DFT results

crystal, space group, system, method, density of electronic states g(E) within roughly 0.4 eV on either side of the Fermi level [states/eV per atom]
SiSn, P3m1, "Pb substituting for Sn (next to 4 Sn), 1 in 12", DFT (PBEsol), 0.180